Simulation summary

We ran r2SCAN+rVV10 on hexagonal ZrNiIn intermetallic (P6̄2m) and found that its density is 8.39 g/cm³, its energy above competing phases is 10 meV/atom, its cohesive energy is 5.01 eV/atom and its states at Fermi level is 0.32 per eV per atom.